Computed values

[PBEsol] KNaLiSb [R3m], on the lattice of KNaLiAs: near-Fermi-level density of states (DOS, window half-width ≈ 0.2 eV) = 0.066 states/eV per atom
[PBEsol] Ba4Au4BiSb3 [P-43m]: lowest optical phonon frequency at Γ (imaginary shown as negative) = -25.47 cm^-1
[r2SCAN] Ta2Nb2AsN3 [Pmm2]: cell volume per atom = 12 Å^3/atom
[r2SCAN+rVV10] K2SrPb2Se4 [C2/m]: average electron effective mass = 0.30 m0
[MACE-MPA-0 (machine-learned potential)] Ta2NbWRu2 [Cmmm], at 20 GPa: lowest optical phonon frequency at Γ (imaginary shown as negative) = 108.0 cm^-1
[HSE06] Ba2LaNbO6 [C2/m], +2% uniaxial strain along [100] (remark: without LO-TO splitting): ω_max(Γ) = 775 cm^-1
[HSE06] LiAuH2 [R-3m]: lowest optical phonon frequency at Γ (imaginary shown as negative) = 217.7 cm^-1
[HSE06] Ca2AuMg [P4/mmm]: heat of formation = -0.3 eV atom⁻¹
[HSE06+D3] LaH2Br [R-3m], at 4.5 GPa: calculated minimum direct energy gap = 3.638 eV
[HSE03] BaRh [P6_3/mmc]: calculated bandgap = 0.0 eV
[SOGGA11] CuHgInS3 [P1]: highest phonon frequency at q = 0 for the cell used in the calculation = 310.8 cm^-1
[PET-OMAD-S (machine-learned potential)] V2Ru3Zn [P4/mmm], -2.4% uniaxial strain along [001]: lowest optical phonon frequency at Γ (imaginary shown as negative) = 114.8 cm^-1
[r2SCANh] 2H-CrS2, +3.6% shear strain between [11-20] and [0001]: calculated minimum direct energy gap = 1.565 eV
[WC] InAl2As3 [Imm2], -1.2% biaxial strain in the (001) plane: calculated minimum direct energy gap = 1.015 eV
[PBEsol] Au2SnSTe2 [P3m1]: heat of formation = -0.1 eV atom⁻¹
[MACE-MPA-0 (machine-learned potential)] Cd2Zn3O5 [I-4m2]: cell volume per atom = 14 Å^3/atom
[MACE-MPA-0 (machine-learned potential)] AlB3As4 [R3m], at 8 GPa: lowest optical phonon frequency at Γ (imaginary shown as negative) = 59.98 cm^-1
[r2SCAN] Na2RuBr6 [Fm-3m]: crystal density = 3.973 g/cm³, mean nearest-neighbour distance = 2.726 Å, lattice parameter a = 10.16 Å, Na-site bond length averaged over the 12 nearest neighbours = 3.591 Å
[PET-MAD-S 1.6 (machine-learned potential)] vacancy-ordered double perovskite Rb2SnBr6, +0.75% biaxial strain in the (001) plane: strain energy per atom = 0.093 meV per atom, half-trace of the in-plane stress tensor (compression negative) = 0.084 GPa
[optPBE-vdW] Ti3Te2 [I4/mmm]: bulk modulus B = 42 GPa
[PET-MAD-S 1.6 (machine-learned potential)] TaNi5 [F-43m], +2.4% uniaxial strain along [111] (remark: without LO-TO splitting): ω_max(Γ) = 450 cm^-1
[HSE03] Nb4GeC2Sb [P-6m2]: calculated bandgap = 0.0 eV
[SevenNet-l3i5 (machine-learned potential)] SrMgAgSn2 [I-4m2], +3% uniaxial strain along [001]: lowest optical phonon frequency at Γ (imaginary shown as negative) = 23.35 cm^-1
[PET-OMat-S+D3(BJ) (machine-learned potential)] Na2AgCl3 [Immm], -1% biaxial strain in the (001) plane: cell volume per atom = 21 Å^3/atom